First-principles data

InGa2AlP3Sb (Pm) / PBEsol / theoretical density 4.395 g cm⁻³ / ⟨dNN⟩ 2.423 Å / cell length a 6.990 Å / b 4.035 Å / lattice parameter c 13.48 Å / conventional-cell β 99.79 °
Ru2Co4PtGe2Si2 (P3m1) / PBEsol / theoretical density 9.745 g cm⁻³ / ⟨dNN⟩ 2.379 Å / cell length a 3.961 Å / lattice parameter c 10.46 Å / mean bond length at the Co site for 11-fold coordination 2.565 Å / mean bond length at the Pt site for 11-fold coordination 2.648 Å
GeCSi2O8 (P3) / PBE / theoretical density 2.642 g cm⁻³ / ⟨dNN⟩ 1.532 Å / cell length a 4.811 Å / lattice parameter c 8.429 Å / mean bond length at the C site for 4-fold coordination 1.399 Å
ZrSnGeSiO8 (Imm2) / PBEsol / theoretical density 5.752 g cm⁻³ / ⟨dNN⟩ 1.864 Å / cell length a 6.451 Å / b 6.481 Å / lattice parameter c 6.059 Å / mean bond length at the Sn site for 6-fold coordination 2.056 Å
W2Co3Ir (R-3m) / PBEsol / theoretical density 16.25 g cm⁻³ / ⟨dNN⟩ 2.480 Å / cell length a 4.660 Å / lattice parameter c 12.01 Å / mean bond length at the Co site for 6-fold coordination 2.357 Å / mean bond length at the Ir site for 6-fold coordination 2.412 Å
Bi4SeS5 (P21/m) / PBEsol / theoretical density 7.211 g cm⁻³ / ⟨dNN⟩ 2.688 Å / cell length a 10.99 Å / b 3.986 Å / lattice parameter c 11.30 Å / conventional-cell β 90.44 °
Mg2ZrO4 (I-42d) / PBEsol / theoretical density 3.574 g cm⁻³ / ⟨dNN⟩ 1.968 Å / cell length a 7.242 Å / lattice parameter c 7.224 Å / mean bond length at the Zr site for 4-fold coordination 1.972 Å
Rb4PdPtC4 (C2/m) / PBE / theoretical density 4.211 g cm⁻³ / ⟨dNN⟩ 2.188 Å / cell length a 14.16 Å / b 5.470 Å / lattice parameter c 9.474 Å / conventional-cell β 132.0 °
Sc4InAlGa2N8 (P2/m) / PBEsol / theoretical density 5.566 g cm⁻³ / ⟨dNN⟩ 2.127 Å / cell length a 5.441 Å / b 3.088 Å / lattice parameter c 10.30 Å / conventional-cell β 99.09 °
Ru3Pt (Pm-3m) / PBEsol / theoretical density 15.10 g cm⁻³ / ⟨dNN⟩ 2.686 Å / cell length a 3.798 Å / mean bond length at the Pt site for 12-fold coordination 2.686 Å / mean bond length at the Ru site for 12-fold coordination 2.686 Å
TaVO5 (Pmc2_1) / r2SCAN / theoretical density 6.237 g cm⁻³ / ⟨dNN⟩ 1.814 Å / cell length a 3.626 Å / b 7.032 Å / lattice parameter c 6.513 Å / mean bond length at the V site for 6-fold coordination 1.987 Å
MgZnScAl3O8 (R3m) / PBEsol / theoretical density 4.044 g cm⁻³ / ⟨dNN⟩ 1.940 Å / cell length a 5.784 Å / lattice parameter c 14.61 Å / mean bond length at the Al site for 6-fold coordination 1.934 Å / mean bond length at the Sc site for 6-fold coordination 2.068 Å
CdBiO2Br (P21/m) / PBE+D3(BJ) / theoretical density 7.117 g cm⁻³ / ⟨dNN⟩ 2.295 Å / cell length a 6.395 Å / b 4.204 Å / lattice parameter c 7.650 Å / conventional-cell β 100.5 °
Sr2ZrTiO6 (P4mm) / PBE / theoretical density 5.021 g cm⁻³ / cell length a 5.686 Å / lattice parameter c 4.198 Å
WSO6 (R-3) / PBE / theoretical density 6.298 g cm⁻³ / ⟨dNN⟩ 1.687 Å / cell length a 4.816 Å / lattice parameter c 12.28 Å / mean bond length at the W site for 6-fold coordination 1.916 Å / mean bond length at the S site for 6-fold coordination 1.655 Å
MgCdZnO3 (P3m1) / PBEsol / theoretical density 6.489 g cm⁻³ / ⟨dNN⟩ 2.166 Å / mean bond length at the Mg site for 6-fold coordination 2.131 Å / mean bond length at the Cd site for 6-fold coordination 2.329 Å
In4PSb2As (Pm) / PBEsol / theoretical density 5.503 g cm⁻³ / ⟨dNN⟩ 2.640 Å / cell length a 6.226 Å / b 4.418 Å / lattice parameter c 8.872 Å / conventional-cell β 90.03 °
Cs2AgTiF6 (Fm-3m) / PBE / theoretical density 4.788 g cm⁻³ / ⟨dNN⟩ 2.298 Å / cell length a 9.057 Å / mean bond length at the Cs site for 12-fold coordination 3.213 Å
LaLuO2Cl2 (Imma) / PBE / theoretical density 6.217 g cm⁻³ / ⟨dNN⟩ 2.535 Å / cell length a 5.623 Å / b 5.653 Å / lattice parameter c 14.01 Å / mean bond length at the La site for 4-fold coordination 2.406 Å
Y3GaSc6N10 (Pm) / PBEsol / theoretical density 5.134 g cm⁻³ / ⟨dNN⟩ 2.204 Å / cell length a 7.211 Å / b 4.598 Å / lattice parameter c 7.281 Å / conventional-cell β 90.24 °
GeSi5P8 (Pm) / PBE / theoretical density 2.645 g cm⁻³ / ⟨dNN⟩ 2.253 Å / cell length a 9.603 Å / b 3.605 Å / lattice parameter c 9.625 Å / conventional-cell β 119.7 °
ScTaO4 (C2/m) / r2SCAN / theoretical density 5.829 g cm⁻³ / ⟨dNN⟩ 1.939 Å / cell length a 12.92 Å / b 3.908 Å / lattice parameter c 6.848 Å / conventional-cell β 107.2 °
SrPbTi2O6 (Fm-3m) / PBEsol / theoretical density 6.762 g cm⁻³ / ⟨dNN⟩ 2.117 Å / cell length a 7.818 Å / mean bond length at the Sr site for 12-fold coordination 2.764 Å / mean bond length at the Pb site for 12-fold coordination 2.764 Å
AlBN2 (Amm2) / rVV10 / theoretical density 2.455 g cm⁻³ / ⟨dNN⟩ 1.557 Å / cell length a 6.402 Å / b 8.493 Å / lattice parameter c 4.911 Å / mean bond length at the B site for 3-fold coordination 1.497 Å
SrZn2Cu3 (P6/mmm) / PBEsol / theoretical density 6.962 g cm⁻³ / ⟨dNN⟩ 2.610 Å / cell length a 5.307 Å / lattice parameter c 3.999 Å / mean bond length at the Cu site for 6-fold coordination 2.564 Å / mean bond length at the Zn site for 6-fold coordination 2.519 Å
Fe3NiSb7As (Pm) / PBE / theoretical density 7.960 g cm⁻³ / ⟨dNN⟩ 2.522 Å / cell length a 5.686 Å / b 3.287 Å / lattice parameter c 12.88 Å / conventional-cell β 90.73 °
Ta2NbCN2 (Amm2) / PBE / theoretical density 11.63 g cm⁻³ / ⟨dNN⟩ 2.105 Å / cell length a 2.929 Å / b 9.229 Å / lattice parameter c 5.226 Å / mean bond length at the Ta site for 3-fold coordination 2.187 Å
Ni3PdSiGe3 (Pm) / PBEsol / theoretical density 8.129 g cm⁻³ / ⟨dNN⟩ 2.348 Å / lattice parameter c 11.68 Å / conventional-cell β 90.29 ° / mean bond length at the Pd site for 10-fold coordination 2.612 Å / mean bond length at the Ni site for 10-fold coordination 2.561 Å
Ga2Al2P3N (I-42m) / LDA / theoretical density 3.651 g cm⁻³ / ⟨dNN⟩ 2.103 Å / cell length a 5.168 Å / lattice parameter c 20.46 Å / mean bond length at the P site for 4-fold coordination 2.330 Å / mean bond length at the N site for 4-fold coordination 1.974 Å
Hf2SiGeO8 (P-4m2) / PBE / theoretical density 3.310 g cm⁻³ / ⟨dNN⟩ 1.731 Å / mean bond length at the Si site for 4-fold coordination 1.637 Å
Ru3Pd (Pm-3m) / PBEsol / theoretical density 12.50 g cm⁻³ / ⟨dNN⟩ 2.680 Å / cell length a 3.790 Å / mean bond length at the Pd site for 12-fold coordination 2.680 Å / mean bond length at the Ru site for 12-fold coordination 2.680 Å
Ga10Sb7PAs2 (Pm) / PBEsol / theoretical density 5.429 g cm⁻³ / ⟨dNN⟩ 2.527 Å / cell length a 7.288 Å / b 4.233 Å / lattice parameter c 17.32 Å / conventional-cell β 97.89 °